Calculated properties

According to r2SCAN0, NiAs-type magnesium selenide has a calculated band gap of 4.50 eV. Measurements on MgSe (zinc blende, F-43m) find a band gap of 4.05 eV (300 K).
According to SOGGA, Au2EuSrP2 in Imm2 (in the SrCaAu2P2 lattice) has a calculated band gap of 0.00 eV.
At the LDA level, BaSrCa2Li in P4/mmm (on the lattice of BaSrCa2Cu) shows a calculated band gap of 0.00 eV.
According to r2SCAN+D3(BJ), AlTi3N2 in P63/mmc (in the Ti3GaN2 lattice) has a calculated band gap of 0.00 eV.
According to GGA-PBEsol, CdIn4Bi4S in R3m has a calculated band gap of 0.00 eV.
At the rev-vdW-DF2 level, Cd6Zn2SSe7 in P3m1 shows a calculated band gap of 0.43 eV.
At the PBEsol+SOC level, GdTaO4 in P2/c shows a calculated band gap of 3.28 eV.
At the r2SCAN+SOC level, Ta2Ti in I4/mmm shows a calculated band gap of 0.00 eV.
According to PBEsol+D3(BJ), Ga2InP2Sb in Imm2 (uniaxial [010] strain of -2.25%) has a calculated band gap of 0.16 eV.
According to GGA-PBEsol, Zn4Hf4Bi3Sb in I4mm has a calculated band gap of 0.00 eV.
According to HSE06, KNa2TlBrCl3 in Pm (+1.5% biaxial strain in the (001) plane) has a calculated band gap of 4.58 eV.
According to mBJ, TiSi2C3 in I-4m2 (uniaxial [001] strain of -0.75%) has a calculated band gap of 1.69 eV.
At the HISS+SOC level, Ru2Ti in Fd-3m shows a calculated band gap of 0.00 eV.
According to HSE12, AlGaInP3 in P63mc has a calculated band gap of 2.07 eV.
According to MN12-SX, Be2KCsBr6 in Cm (under biaxial strain of +0.75% in the (100) plane) has a calculated band gap of 4.71 eV.
At the LDA level, CoGa2 in P4/mmm shows a calculated band gap of 0.00 eV.
At the mBEEF level, Zn3Mg2S4Te in R3m (under biaxial strain of -0.75% in the (0001) plane) shows a calculated band gap of 0.91 eV.
According to HSE06, Mg2BaS3 in P-3m1 has a calculated band gap of 2.60 eV.
At the LDA (VWN) level, RhV in Cmcm shows a calculated band gap of 0.00 eV.
According to BEEF-vdW, B2Al4N5P in P3m1 has a calculated band gap of 0.00 eV.
At the BLYP level, CsYSSe in R3m shows a calculated band gap of 2.14 eV.
According to r²SCAN, CdAg2Se4 in I41/a (4 GPa) (remark: doubtful: the cell's symmetry or starting geometry may have kept it from a lower structure) has a calculated band gap of 0.00 eV.
At the optB86b-vdW level, calcium bismuthide (Ca3Bi2) in P-3m1 shows a calculated band gap of 0.44 eV.
At the rVV10 level, zirconium trisulfide (ZrS3) in P21/m (uniaxial [100] strain of +1%) shows a calculated band gap of 1.16 eV. Experiment gives unstrained ZrS3 (monoclinic, P21/m) an optical gap of 2.17 eV (single crystal, optical transmission).